1. KYO2 (P63/mmc, No. 194): AM05 calculated smallest direct gap 4.276 eV
2. TiMnCoPt (Pmmm, No. 47): DFT (PBEsol) heat of formation -0.48 eV/atom
3. Ge3SiC4 (P-6m2): HLE16 m_h* (harmonic average over directions) 0.947 m₀
4. cadmium selenide (P63/mmc, No. 194), started as C2/m: MACE-MPA-0 (machine-learned potential) (remark: doubtful: it includes the strain energy of another functional's geometry) ΔE relative to the NiAs-type structure -71.56 meV per atom
5. NaAu3ZrTe4 (P-42m, No. 111), -3.6% biaxial strain in the (100) plane: DFT (PBEsol) mean atomic volume 28.7 Å^3/atom
6. BaSr3Au4Si4 (C2/m): WC (remark: doubtful: it includes the strain energy of another functional's geometry) heat of formation -0.66 eV/atom
7. WMo2VSe8 (P3m1, No. 156): vdW-DF2 largest atomic spin magnetic moment 1.016 μB
8. Ge2SnSe2Te2 (C2/m, No. 12): TASK DOS within ~0.2 eV of E_F 0.298 states/eV per atom
9. PbSn4S5 (R-3m): PET-MAD-S 1.6 (machine-learned potential) mean atomic volume 25.2 Å^3/atom
10. C3HClTe3 (P21/c, No. 14): DD-r²SCANH calculated smallest direct gap 1.879 eV
11. ytterbium oxychloride (R-3m, No. 166), -3% uniaxial strain along [11-20]: r²SCAN+D3(BJ) (remark: 4f levels left out) calculated E_gap 5.06 eV
12. tetragonal SrCuO2: vdW-DF mean atomic volume 14.3 Å^3/atom